Calculated properties

the aqueous oxidation of the Ge-H bond of Ge(GeH3)2(OH)-H (a cluster model of germanium) by HO2⁻ (3 further explicit waters, etchant at 1 mol/L, one-step oxidation) was studied in ωB97M-V/SMD//B3LYP-D4 (remark: this method missed its lab check), where its E_elec(RC) rel. to isolated reactants equals -41.5 kJ/mol and its relative electronic energy of the product complex (separated reactants set to zero) equals -425.4 kJ/mol. Within ωB97M-V/SMD//B3LYP-D4, the oxidation of the germanium model compound Ge(GeH₃)₂F–GeH₃ at its Ge–Ge bond by the HO₂⁻ anion in water (3 more waters included explicitly, 1 mol dm⁻³ etchant, oxidation proceeds stepwise) (remark: this method missed its lab check) is found to have an E_elec(RC) rel. to isolated reactants of -37.1 kJ/mol, an electronic energy of the intermediate (IM, adduct) relative to the separated-reactant asymptote of -72.5 kJ/mol, an electronic energy of the second transition state relative to the separated reactants (Ge-O forms, Ge-Ge breaks and O-O breaks) of 16.3 kJ/mol and a relative electronic energy of the product complex (separated reactants set to zero) of -437.1 kJ/mol. Within ωB97M-V/SMD//B3LYP-D4, the combined attack of HF and H₃O⁺ in aqueous solution that cleaves the Si–N bond at a Si(NH₂)-NH vertex of the Si₄(NH)₆ cage (silicon nitride cluster model, H on the other vertices) (direct reaction with 1 M pre-associated etchant without forming an adduct, 3 extra explicit solvent waters) (remark: this method missed its lab check) is found to have an E_elec(RC) rel. to isolated reactants of -97.0 kJ/mol, an electronic energy of the transition state relative to the separated reactants (Si-F forms, Si-N breaks and 2 H transfers) of -84.4 kJ/mol and a relative electronic energy of the product complex (separated reactants set to zero) of -269.0 kJ/mol. Within ωB97M-V/SMD//B3LYP-D4, aqueous Si-N scission of Si(NH₂)₃-NHSiH₃ (SiN cluster model) by 2 HF (reactants plus 3 explicit H2O, preformed etchant complex conc. 1 M, associative mechanism) (remark: this method missed its lab check) is found to have an E_elec(RC) rel. to isolated reactants of -80.1 kJ/mol, an electronic energy of transition state 1 (silicon–fluorine bond formation) referenced to the infinitely separated reactants of -58.8 kJ/mol, an electronic energy change from the separated reactants to the first intermediate (adduct) of -122.2 kJ/mol, an electronic energy of the second saddle point (2 H transferred) relative to the separated-reactant asymptote of -110.4 kJ/mol, a ΔE_elec of INT2 (adduct) vs. separated reactants of -162.2 kJ/mol and a ΔE_el(TS3, Si–F formation) vs. separated reactants of -131.2 kJ/mol. the reaction Si(SiH₃)F₂-SiH₃ + HCl (Si-Si cleavage, aqueous, Si cluster model) (reactants plus 3 explicit H2O, preformed etchant complex conc. 1 M, associative mechanism) was studied in ωB97M-V/SMD//B3LYP-D4 (remark: this method missed its lab check), where its E_elec(RC) rel. to isolated reactants equals -43.8 kJ/mol, its relative electronic energy of TS1 (Si–Cl formation and H transfer, separated reactants set to zero) equals -29.5 kJ/mol, its electronic energy of the intermediate (IM, adduct) relative to the separated-reactant asymptote equals -32.9 kJ/mol, its electronic energy of the second transition state relative to the separated reactants (Si-Si breaks and 2 H transfers) equals 75.0 kJ/mol and its relative electronic energy of the product complex (separated reactants set to zero) equals -123.1 kJ/mol. the wet-etch step in which HCl in water breaks the In-Sb bond of the InSb cluster model InCl₂(H₂O)-SbH₂ (pathway with the new ligand coordinating to the metal first, 3 additional explicit waters, preformed etchant complex at 1 mol/L) was studied in ωB97M-V/SMD//B3LYP-D4 (remark: this method missed its lab check; includes the metal's uptake of water; the metal may hold too few waters), where its E_elec(RC) rel. to isolated reactants equals -49.5 kJ/mol, its electronic energy of transition state 1 (indium–chlorine bond formation) referenced to the infinitely separated reactants equals -38.4 kJ/mol, its electronic energy of INT1 (scissile bond intact, new group other than water bound to the metal) relative to the isolated reactants equals -70.3 kJ/mol, its electronic energy of the second saddle point (2 H transferred) relative to the separated-reactant asymptote equals 24.1 kJ/mol, its relative electronic energy of intermediate 2 with the bond uncleaved and a new ligand other than water at the metal center (separated reactants = 0) equals -38.6 kJ/mol and its electronic energy of TS3 (In-Sb bond cleavage) relative to the separated reactants equals -29.9 kJ/mol. aqueous-phase Si–O bond scission by HF + H₃O⁺ in the SiO₂ model cluster Si(OSiH₃)(OH)₂-OH (reactants plus 3 explicit H2O, preformed etchant complex conc. 1 M, associative mechanism) was studied in ωB97M-V/SMD//B3LYP-D4 (remark: this method missed its lab check), where its E_elec(RC) rel. to isolated reactants equals -37.4 kJ/mol, its electronic energy of the first transition state (Si–F bond formation with 3 hydrogen transfers) with respect to the isolated reactants equals -10.5 kJ/mol, its electronic energy of the intermediate (IM, adduct) relative to the separated-reactant asymptote equals -64.7 kJ/mol, its electronic energy of the silicon–oxygen bond cleavage transition state (TS2) referenced to the infinitely separated reactants equals -52.4 kJ/mol and its relative electronic energy of the product complex (separated reactants set to zero) equals -77.6 kJ/mol. the cleavage of the Zn–O bond of the Zn(OH)(H₂O)₂–OGa(OH)₂(H₂O) cluster by H₃PO₄ in aqueous solution (model of In, Ga, Zn or Sn oxide, e.g. IGZO or ITO) (extra explicit waters: 3, etchant: 1 M, path: new group binds to the metal first) was studied in ωB97M-V/SMD//B3LYP-D4 (remark: this method missed its lab check; includes the metal's uptake of water; the metal may hold too few waters; forms with a further bridge, which can be much lower, were left out), where its E_elec(RC) rel. to isolated reactants equals -136.9 kJ/mol, its electronic energy of transition state 1 (zinc–oxygen bond formation) referenced to the infinitely separated reactants equals -109.0 kJ/mol, its electronic energy, with respect to the isolated reactants, of the intermediate with the bond unbroken and a new group other than H2O bound to the metal centre equals -149.0 kJ/mol, its electronic energy of the zinc–oxygen bond cleavage transition state (TS2) referenced to the infinitely separated reactants equals -122.2 kJ/mol and its relative electronic energy of the product complex (separated reactants set to zero) equals -126.6 kJ/mol. the reaction of the HF₂⁻ anion with GeF₃–SnH₃ (model compound for GeSn) that cleaves the Ge–Sn linkage in water (associative pathway, 3 additional explicit waters, etchant concentration 1 mol/L) was studied in ωB97M-V/SMD//B3LYP-D4 (remark: this method missed its lab check), where its E_elec(RC) rel. to isolated reactants equals -32.8 kJ/mol, its relative electronic energy of TS1 (Ge–F formation and H transfer, separated reactants set to zero) equals -31.7 kJ/mol, its electronic energy change from the separated reactants to the first intermediate (adduct) equals -60.4 kJ/mol, its electronic energy of the second transition state relative to the separated reactants (Ge-F forms and H transfer) equals -35.1 kJ/mol, its ΔE_elec of INT2 (adduct) vs. separated reactants equals -53.8 kJ/mol and its electronic energy of TS3 (Ge-Sn bond cleavage) relative to the separated reactants equals 44.5 kJ/mol. Within ωB97M-V/SMD//B3LYP-D4, the reaction of the HF₂⁻ anion with In(OH)₂(H₂O)–AsH₂ (model compound for InAs) that cleaves the In–As linkage in water (extra explicit waters: 3, etchant: 1 M, path: new group binds to the metal first) (remark: this method missed its lab check; includes the metal's uptake of water; the metal may hold too few waters) is found to have an E_elec(RC) rel. to isolated reactants of -97.7 kJ/mol, an electronic energy of transition state 1 (indium–fluorine bond formation) referenced to the infinitely separated reactants of -84.1 kJ/mol, an electronic energy of INT1 (scissile bond intact, new group other than water bound to the metal) relative to the isolated reactants of -93.0 kJ/mol, a ΔE(TS2, H transfer) relative to separated reactants of -9.7 kJ/mol, a relative electronic energy of intermediate 2 with the bond uncleaved and a new ligand other than water at the metal center (separated reactants = 0) of -50.1 kJ/mol and a ΔE_el(TS3, In–F formation) vs. separated reactants of -21.3 kJ/mol. Within ωB97M-V/SMD//B3LYP-D4, the aqueous cleavage of the Si-Si bond of Si(OSiH3)2(SiH3)-SiH3 (a cluster model of silicon under its native oxide) by F⁻ (associative pathway, 3 additional explicit waters, etchant concentration 1 mol/L) (remark: this method missed its lab check) is found to have an E_elec(RC) rel. to isolated reactants of -51.1 kJ/mol, an electronic energy change from the separated reactants to the first intermediate (adduct) of -56.4 kJ/mol, a TS2 electronic energy referenced to the free reactants (Si-Si bond-breaking step) of -26.7 kJ/mol, an electronic energy of the post-cleavage intermediate Int2 (new ligand on the central atom) relative to the separated-reactant asymptote of -33.6 kJ/mol, a ΔE(TS3, H transfer) relative to isolated reactants of 6.3 kJ/mol and a relative electronic energy of the product complex (separated reactants set to zero) of -168.7 kJ/mol. Within ωB97M-V/SMD//B3LYP-D4, the aqueous reaction of [BF₃-F]⁻ with OH⁻ that breaks the B–F bond (with 3 extra water molecules treated explicitly, 1 mol L⁻¹ etchant, direct pathway involving no adduct) (remark: this method missed its lab check; continuum solvation is poor at so high a charge) is found to have an E_elec(RC) rel. to isolated reactants of -23.5 kJ/mol, an electronic energy of the transition state relative to the separated reactants (B-O forms, B-F breaks and H transfer) of 134.6 kJ/mol and a relative electronic energy of the product complex (separated reactants set to zero) of -73.6 kJ/mol.